- monoclinic CeTm₃S₆ [P2₁/m, monoclinic]: DFT (r2SCAN) average volume per atom 23 Å³/atom
- GeSi2As3 [C2/m]: r²SCAN+rVV10 4s-projected electron count per Ge site in the occupied bands 1.3, barycentre of the filled part of the Ge 4s band referenced to the valence band edge E_v -9.31 eV, 4p-projected electron count per Ge site in the occupied bands 2.6, 3p-projected electron count per Si site in the occupied bands 2.5, 4s-projected electron count per As site in the occupied bands 1.7, barycentre of the filled part of the As 4s band referenced to the valence band edge E_v -10.63 eV
- triclinic C₉H₁₇NO₂ [P-1, triclinic]: r²SCAN+rVV10 shifted to the HSE06 gap static index of refraction (electronic only) 1.62, ε_∞ 2.64, refractive index at 589 nm 1.64, long-wavelength refractive-index anisotropy 0.067, birefringence Δn at 589 nm 0.071, V_d 69
- USb2O6 [C2/m]: r²SCAN+rVV10 Bader partial charge averaged over U sites 3.06 e, Bader partial charge averaged over Sb sites 1.99 e, Bader partial charge averaged over O sites -1.17 e
- Sc4Pd5Pt [C2/m]: DFT (r2SCAN) DOS at E_F with SOC 0.52 per eV per atom
- Sc3FeAl3Sn2 [P-62m]: DFT (r2SCAN) 5s-projected electron count per Sn site in the occupied bands 1.3, occupied Sn 5s band center relative to the Fermi level -7.99 eV, 5p-projected electron count per Sn site in the occupied bands 3.2, occupied Sn 5p band center relative to the Fermi level -2.80 eV
- hexagonal erbium [P6₃/mmc, hexagonal]: DFT (r2SCAN) site-projected moment m(Er), neglecting 4f moments 0.34 μB
- WSb2O6 [P-1]: r²SCAN shifted to the HSE06 gap theoretical offset of the absorption onset above the band gap 0.80 eV, direct absorption onset at α = 10 μm⁻¹ 3.56 eV, absorption coefficient at 589 nm from direct transitions 0.00 per μm, photovoltaic efficiency limit of a 0.5 μm film from direct optical transitions 3.3 %
- YGaI4 [C2/m]: r²SCAN+rVV10 shifted to the HSE06 gap static index of refraction (electronic only) 2.27, ε_∞ 5.13, refractive index at 589 nm 2.43, long-wavelength refractive-index anisotropy 0.185, birefringence Δn at 589 nm 0.290, direct absorption onset at α = 1 μm⁻¹ 3.05 eV
- monoclinic YMgFe [C2/m, monoclinic]: DFT (r2SCAN) magnetic polarization J 0.34 T, P(E_F) -30 %
- Th6Sb3AsP2 [C2/m]: r²SCAN+rVV10 dip position in the reflection spectrum 620 nm, reflectance at the local minimum of the reflection spectrum 28 %
- tetragonal SrPdAu₄In [I-4m2, tetragonal]: DFT (r2SCAN) 4d-projected electron count per Pd site in the occupied bands 9.4, occupied Pd 4d band center relative to the Fermi level -2.57 eV, 5d-projected electron count per Au site in the occupied bands 9.8, occupied Au 5d band center relative to the Fermi level -4.56 eV, 5s-projected electron count per In site in the occupied bands 1.3, occupied In 5s band center relative to the Fermi level -6.05 eV